{"compound": "orthorhombic Ag6InSn", "space_group": "Cmme, #67", "system": "2 + 2 superlattice", "method": "r2SCAN meta-GGA", "mean distance from Sn to its 12 nearest neighbours [Å]": 2.984}